Crystal & Case & Method & Remark & Result \\
\hline
gaseous tris(methylcyclopentadienyl)yttrium (Y(MeCp)3) & Y atom (bonded to 15 C), isolated gas-phase molecule & HSE06 ΔSCF on r2SCAN+rVV10 geometries & its lab check passed, but lacked some of these elements; less sure for a transition metal in a compound & core-level Y 3d5/2 binding-energy shift (relative to Y bonded to 15 C in gaseous YCp3) -0.30 eV \\
bixbyite-phase Y₂O₃(111) after hydroxylation, with 3.1 OH/nm² in bridging positions & surface Y atom (bonded to 5 O, and to N of the adsorbate; 1.1 Å below the adsorbate-free surface's top heavy atom) beside the adsorbed product of the step OH* + aniline → NHPh* + H2O, adsorption density 0.52 nm⁻² & HSE06 ΔSCF on r2SCAN+rVV10 geometries & its lab check passed, but had no case like this; the product may have lower forms; less sure for a transition metal in a compound & XPS chemical shift of Y 3d5/2 from the substrate component 0.36 eV \\